Computed values

## loss of SiH2 from cyclo[C(CH2CH3)(SiH2)CHCHCHCH](a) to give EtCp(a) + SiH2(a) on CoSi2 (Si-terminated (111) surface)
RPBE//rev-vdW-DF2 results
activation barrier relative to the adsorbed reactant: 0.50 eV

## the reaction cyclo[C(CH2CH3)CH2CH2CHCH]* → EtCpH* + H* on Ru(10-11), EtCpH: 1-ethylcyclopentadiene
rev-vdW-DF2 results
remark: this method missed its lab check
activation barrier relative to the adsorbed reactant: 0.12 eV

## reaction CH3C(CH2)CH2* → tmm* + H* on Si-terminated tetragonal MoSi2(112), tmm: trimethylenemethane
r2SCAN+rVV10//rev-vdW-DF2 results
remark: the same calculation in rev-vdW-DF2 missed its lab check
activation barrier relative to the adsorbed reactant: 0.96 eV

## the reaction CH3O* → CH3* + O* on Sc/Si-terminated ScSi(010) (axes c < a < b)
rev-vdW-DF2 results
remark: this method missed its lab check
activation barrier relative to the adsorbed reactant: 1.63 eV

## reaction Ta((CH3)3CN)(N(CH3)2)3* → Ta((CH3)3CN)(N(CH3)2)2* + N(CH3)2* on Si-terminated TaSi2(10-12)
optB88-vdW//rev-vdW-DF2 results
remark: the same calculation in rev-vdW-DF2 missed its lab check
activation barrier relative to the adsorbed reactant: 0.57 eV
transition-state energy relative to the gas-phase reactant: -1.83 eV

## loss of one F atom from adsorbed IrF3 to the Al/Ir-terminated IrAl(110) surface, leaving IrF2* and F*
r2SCAN+rVV10//rev-vdW-DF2 results
remark: the same calculation in rev-vdW-DF2 missed its lab check; further bonds break past the saddle
activation barrier relative to the adsorbed reactant: 0.66 eV

## the reaction CH2NH2* → CHNH2* + H* on Si-terminated PtSi(011) (axes b < a < c)
RPBE//rev-vdW-DF2 results
activation barrier relative to the adsorbed reactant: 1.18 eV

## elementary step *MoI → *Mo + *I on Mo(321)
rev-vdW-DF2 results
remark: this method missed its lab check
activation barrier relative to the adsorbed reactant: 0.20 eV

## Ta(NH3)Br2* → Ta(NH3)Br* + Br* on the N-terminated ε-TaN(10-11) surface
rev-vdW-DF2 results
remark: this method missed its lab check
activation barrier relative to the adsorbed reactant: 0.10 eV

## the reaction SiH2OC(CH3)(CHC(CH3)(O))* → SiHOC(CH3)(CHC(CH3)(O))* + H* on Si-terminated NiSi2(111)
rev-vdW-DF2 results
remark: this method missed its lab check
activation barrier relative to the adsorbed reactant: 0.51 eV

## reaction Rh(acac)3* → Rh(CH3C(O)CHC(CH2)O)(acac)2* + H* on Rh(111) precovered with 10.2 Si per nm², 1.57 nm² cell, acac: acetylacetonate
r2SCAN+rVV10//rev-vdW-DF2 results
remark: the same calculation in rev-vdW-DF2 missed its lab check on clean surfaces' barriers; the barrier may be too high, as the path starts above the reactants' lowest state; the surface itself rearranges; the slab's lower magnetic state isn't used
activation barrier relative to the adsorbed reactant: 0.84 eV
transition-state energy relative to the gas-phase reactant: -1.79 eV
change in apparent activation energy relative to the clean surface, both measured from the gas phase: 1.16 eV

## CO2_ad → CO_ad + O_ad on RhSi(011) (MnP-type, Si-terminated, axes b < a < c)
r2SCAN+rVV10//rev-vdW-DF2 results
remark: the same calculation in rev-vdW-DF2 missed its lab check
activation barrier relative to the adsorbed reactant: 0.70 eV
transition-state energy relative to the gas-phase reactant: -0.21 eV

## OH* → H* + O* on Si-terminated Mo3Si(110)
r2SCAN+rVV10//rev-vdW-DF2 results
remark: the same calculation in rev-vdW-DF2 missed its lab check
activation barrier relative to the adsorbed reactant: 1.11 eV

## reaction Ir(MeCp)(chd)* → Ir(MeCp)* + chd* on Ir(211), chd: 1,3-cyclohexadiene
r2SCAN+rVV10//rev-vdW-DF2 results
remark: the same calculation in rev-vdW-DF2 missed its lab check; DFT didn't follow the whole path; an earlier saddle may be higher
activation barrier relative to the adsorbed reactant: 0.49 eV
transition-state energy relative to the gas-phase reactant: -5.09 eV

## bond scission of adsorbed NH3 that gives NH2* and H* on copper (111)
RPBE//rev-vdW-DF2 results
activation barrier relative to the adsorbed reactant: 1.77 eV
transition-state energy relative to the gas-phase reactant: 1.56 eV

## reaction TiCp2* → Ti(cyclo[CCHCHCHCH])(Cp)* + H* on Al-terminated Al3Ti(110)
r2SCAN+rVV10//rev-vdW-DF2 results
remark: the same calculation in rev-vdW-DF2 missed its lab check; a bond is so stretched that an adsorbate may be little more than its pieces; the barrier may be too low, as DFT didn't follow the whole path
activation barrier relative to the adsorbed reactant: 0.79 eV

## reaction Ti(CH3NCH2)(N(CH3)2)Cl2* → Ti(N(CH3)2)Cl2* + CH3NCH2* on Al-terminated γ-TiAl(110)
optB88-vdW//rev-vdW-DF2 results
remark: the same calculation in rev-vdW-DF2 missed its lab check
activation barrier relative to the adsorbed reactant: 0.63 eV

## transfer of the cyclo[CCHCHCHCH] ligand from adsorbed Ti(cyclo[CCHCHCHCH])Cl3 to the N/Ti-terminated TiN(100) surface to leave adsorbed TiCl3
optB88-vdW//rev-vdW-DF2 results
remark: the same calculation in rev-vdW-DF2 missed its lab check; close to its periodic image, so may depend on the cell's size
activation barrier relative to the adsorbed reactant: 2.10 eV

## the reaction BHCl* → BCl* + H* on Co(0001)
r2SCAN+rVV10//rev-vdW-DF2 results
remark: the same calculation in rev-vdW-DF2 missed its lab check
activation barrier relative to the adsorbed reactant: 0.10 eV

## loss of one H atom from adsorbed CH3NH2 to the Ni/Si-terminated NiSi(111) surface, leaving CH2NH2* and H*
rev-vdW-DF2 results
remark: this method missed its lab check; a much lower path may exist
activation barrier relative to the adsorbed reactant: 1.74 eV
transition-state energy relative to the gas-phase reactant: 0.27 eV

## the reaction SiFI* → SiF* + I* on Si-terminated C49-TiSi2(021) (axes a < c < b)
rev-vdW-DF2 results
remark: this method missed its lab check; the saddle has no imaginary mode on a rigid slab; the surface itself rearranges; the barrier may be too low, as DFT didn't follow the whole path
activation barrier relative to the adsorbed reactant: 0.07 eV

## reaction Mo((CH3)3CN)2(HN(CH3)2)(NH)* → Mo((CH3)3CN)2(NH)* + HN(CH3)2* on Mo/N-terminated β-Mo2N(001)
RPBE//rev-vdW-DF2 results
activation barrier relative to the adsorbed reactant: 0.23 eV

## Al(CH3)I2* → Al(CH3)I* + I* on the Al-terminated Al3Ta(110) surface
RPBE//rev-vdW-DF2 results
activation barrier relative to the adsorbed reactant: 0.25 eV
transition-state energy relative to the gas-phase reactant: -0.95 eV

## scission of surface-bound CCCC into surface-bound CCC and a carbon adatom on the Al/Sc termination of Al3Sc(111)
optB88-vdW//rev-vdW-DF2 results
remark: the same calculation in rev-vdW-DF2 missed its lab check
activation barrier relative to the adsorbed reactant: 1.34 eV

## CH3NH* dissociation to CH3* and NH* on the Si termination of ZrSi2(021) (c < a < b setting)
r2SCAN+rVV10//rev-vdW-DF2 results
remark: the same calculation in rev-vdW-DF2 missed its lab check
activation barrier relative to the adsorbed reactant: 2.46 eV

## dissociation of Al(CH3CH(CH2)CH3)2(acac)* into Al(CH3CH(CH2)CH3)(acac)* and CH3CH(CH2)CH3* on Al/Ni-terminated NiAl(110), acac: acetylacetonate
rev-vdW-DF2 results
remark: this method missed its lab check
activation barrier relative to the adsorbed reactant: 0.70 eV
transition-state energy relative to the gas-phase reactant: -0.51 eV

## reaction chain-C6* → 2 CCC* on Ni-terminated δ-Ni2Si(100) (axes b < a < c), chain-C6: a chain of bare carbon atoms
rev-vdW-DF2 results
remark: this method missed its lab check; the surface itself rearranges; a much lower path may exist
activation barrier relative to the adsorbed reactant: 1.95 eV

## reaction Al(C2H5)(acac)* → Al(C2H5)* + acac* on Al-terminated RuAl(100), acac: acetylacetonate
optB88-vdW//rev-vdW-DF2 results
remark: the same calculation in rev-vdW-DF2 missed its lab check; only an estimate, as no saddle converged
activation barrier relative to the adsorbed reactant: 2.29 eV